Simulation summary

transition-state theory on HSE06-D3(BJ)//r2SCAN+rVV10 predicts that the reaction N2H4(g) → NH2* + NH2* (dissociative adsorption; NH2 goes to the Al adatom and NH2 to the N rest atom) at an adatom and the nearest rest atom (bare Al and bare N) on clean AlN(000-1) 2x2, Al adatom model (1.00 nm² surface cell) (remark: r2SCAN+rVV10 missed its lab check on barriers) has a log10 of the rate of crossing the barrier in s⁻¹ (from the gas at 1 Torr, per free site, 1100 °C) of 4.2, a log10 of the rate of crossing the barrier in s⁻¹ (from the gas at 1 Torr, per free site, 1350 °C) of 3.9, a log10 of the rate of crossing the barrier in s⁻¹ (from the gas at 1 Torr, per free site, 1600 °C) of 3.8, a log10 of the rate constant of crossing the barrier in s⁻¹ (from the adsorbed state, 1100 °C) of 7.0, a log10 of the rate constant of crossing the barrier in s⁻¹ (from the adsorbed state, 1350 °C) of 7.8 and a log10 of the rate constant of crossing the barrier in s⁻¹ (from the adsorbed state, 1600 °C) of 8.5.
DFT-r2SCAN predicts that Mo substitution for Ni at the (011) TB in MnP-type NiSi (one segregated atom for every 0.66 nm² of boundary) (remark: not checked against measurements) has a segregation energy from a substitutional site in bulk NiSi (negative if bound) (most stable site) of -0.17 eV.
rev-vdW-DF2 predicts that subsurface interstitial S under the Si-terminated IrSi(011) surface (axes b < a < c, 1.3 S atoms/nm², most stable site 2.15 to 4.3 Å deep) (remark: a whole plane shifted sideways, so it may depend on the slab's size) has a vibrational frequency of S in the fixed host (lowest of three modes) of 376 cm⁻¹, a vibrational frequency of S in the fixed host (middle of three modes) of 422 cm⁻¹ and a vibrational frequency of S in the fixed host (highest of three modes) of 440 cm⁻¹.
DFT-PBEsol predicts that the band of the antisymmetric deformation of CH3 bonded to C (mixed with the scissor of CH2 bonded to two C; 2 modes per cell) at the reacting site after the step O-H* + Si(nPr)Cl3 → O-Si(nPr)Cl2* + HCl on hydroxyl-covered (0001) face of alpha-Al2O3 with 15.3 bridged OH groups/nm² (cell area 1.4 nm²) (remark: not checked against measurements; the product may have lower forms; rough, from few k-points) has an infrared intensity (per cell, summed over both in-plane directions) of 5.5 km/mol.
r2SCAN on HSE06 geometries gives the (Mg_{Hf}–C_{O}) defect complex in monoclinic hafnium oxide (#14) (charge +1, spin 1/2, on the O site with 3 Hf at a mean 2.08 Å, about C1 symmetry, nucleus: Hf with 7 O at 2.01 to 2.27 Å and 1 C at 2.66 Å, 2.66 Å from the atom with the most spin) a net spin on the atom (in its Voronoi cell) of 0.007 electrons.
ωB97M-V/SMD//B3LYP-D4 predicts that F⁻ cleavage of the Si-O bond in Si(C6H5)(OH)2-OSiH3, a cluster model of a low-k film or silane monolayer, in aqueous solution (plus 3 explicit H2O, etchant conc. 1 M, proceeding associatively) (remark: this method missed its lab check) has an electronic energy of the reactant complex relative to the separated reactants of -68.4 kJ/mol, an electronic energy of the first transition state relative to the separated reactants (Si-F forms) of -48.8 kJ/mol, an electronic energy of the intermediate relative to the separated reactants (adduct) of -53.3 kJ/mol, an electronic energy of the second transition state relative to the separated reactants (Si-O breaks) of -25.1 kJ/mol and an electronic energy of the product complex relative to the separated reactants of -46.7 kJ/mol.
rev-vdW-DF2 predicts that MoCp(CO)2(NO) adsorbed on Mo(321) precovered with 10.8 H per nm² (surface cell area 1.67 nm²) (remark: this method missed its lab check on clean surfaces; an adsorbed state may be short-lived) has an adsorption energy (negative if bound) of -4.78 eV.
harmonic transition-state theory on rev-vdW-DF2 predicts that the reaction AlH3(N(CH3)3)* → AlH3* + N(CH3)3* on Al-terminated RuAl(100) precovered with 2.5 Me-amd per nm² (1.61 nm² cell, Me-amd: N,N'-dimethylacetamidinate) (remark: this method missed its lab check on clean surfaces' barriers; any barrier to entering the layer is left out; only an estimate, as no saddle converged; may be too fast, as any rise to the separated fragments isn't counted) has a log10 of the reaction probability per collision from the gas (300 °C, if the layer doesn't block it) of 0.0.
PW6B95-D3(BJ)//ωB97X-D3(BJ) predicts that the gas-phase oxygen transfer Rh(C2H4)2(acac) + N2O → RhO(C2H4)2(acac) + N2 (acac: acetylacetonate) (remark: the same calculation in ωB97M-V missed its lab check on activation energies; a far lower saddle may exist) has an activation enthalpy at 298 K (from separated reactants, triplet path) of 187.2 kJ/mol.
r2SCAN on HSE06 geometries gives the (Sr_{Hf}–Sc_{Hf}) defect complex in ordered Hf0.5Zr0.5O2 (#7) (polar orthorhombic phase, Hf and Zr in alternate (001) planes, charge 0, spin 1/2, about C1 symmetry, nucleus: Sc with 7 O at 2.02 to 2.27 Å, part of the defect, 3.75 Å from the atom with the most spin) (remark: not checked against measurements; a lower, rearranged state exists) a quadrupole coupling eQVzz/h of ⁴⁵Sc of 20.8 MHz.
HSE06 at r2SCAN's lattice predicts that the (P_{N}–As_{N}) defect complex in wurtzite gallium nitride (charge state +1, C1 symmetry) has a mean distance from P to 4 Ga neighbours (for the defect's P) of 2.237 Å.
optB88-vdW//rev-vdW-DF2 gives (CH3)2NNH2* dissociation into CH3N(CH2)NH2* + H* on the Ir(111) surface at an acac coverage of 3.1 nm⁻² (1.61 nm² cell, acac: acetylacetonate) (remark: the same calculation in rev-vdW-DF2 missed its lab check on clean surfaces' barriers; the layer has a lower arrangement that the search missed; the layer rearranges into a higher form than its reference, and a lower one may exist; the search may have missed a lower arrangement of the layer) an activation barrier from the adsorbed reactant of 1.15 eV and an energy of the transition state relative to the gas-phase reactant of 0.60 eV.